Within DFT-PBEsol, RbScSnBr6 (space group P312, trigonal) is found to have a formation energy from the elements of -1.58 eV atom⁻¹.

Within DFT-r2SCAN, Mn2InSn (space group P4/mmm, tetragonal) (remark: not the ground state; doubtful) is found to have a formation energy from the elements of 0.07 eV atom⁻¹.

V2NSb (space group P6_3/mmc, hexagonal) was studied in DFT-HSE06, where its formation energy from the elements equals -0.58 eV atom⁻¹.

Within mBEEF, BeZn3SeTe3 (space group Amm2, orthorhombic) is found to have a formation energy from the elements of -0.56 eV atom⁻¹.

Sr2ScSbO6 (space group Fm-3m, cubic) was studied in r2SCAN+D3(BJ), where its formation energy from the elements equals -3.02 eV atom⁻¹.

Within DFT-r2SCAN, Y3Ru2Au (space group P4/mmm, tetragonal) is found to have a formation energy from the elements of -0.58 eV atom⁻¹.

Y2RhGe (space group Amm2, orthorhombic) was studied in PET-OMAD-S (machine-learned potential), where its formation energy from the elements equals -0.90 eV atom⁻¹.

Fe5Ru (space group C2/m, monoclinic) was studied in DFT-PBEsol, where its formation energy from the elements equals 0.07 eV atom⁻¹.

LaCoSn5 (space group P4/mmm, tetragonal) was studied in DFT-r2SCAN, where its formation energy from the elements equals -0.24 eV atom⁻¹.

Within DFT-PBEsol, Ga2AlP2As (space group Imm2, orthorhombic) is found to have a formation energy from the elements of -0.42 eV atom⁻¹.

Within PBEsol+SOC, fluorite-type LuH2 (remark: doubtful: it includes the strain energy of another functional's geometry) is found to have a formation energy from the elements of -0.74 eV atom⁻¹. Experiment gives LuH2 (Fm-3m) a formation enthalpy of -49.5 kcal/mol (from dissociation pressures).

InGaBP3 (space group Cm) was studied in r2SCAN-L (remark: doubtful: it includes the strain energy of another functional's geometry), where its formation energy from the elements equals -0.25 eV atom⁻¹.

Within LAK, TiCoSb (space group P4/nmm, tetragonal) is found to have a formation energy from the elements of -0.17 eV atom⁻¹.

Within r2SCAN+rVV10, GaAl6N3As4 (space group R3m) (remark: doubtful: it includes the strain energy of another functional's geometry) is found to have a formation energy from the elements of -0.49 eV atom⁻¹.

Within r2SCAN+D4, BaSrBiSbO6 (space group Cm, monoclinic) is found to have a formation energy from the elements of -2.27 eV atom⁻¹.

Within PET-MAD-S 1.6 (machine-learned potential), ZrMo2Si6 (space group C222, orthorhombic) is found to have a formation energy from the elements of -0.40 eV atom⁻¹.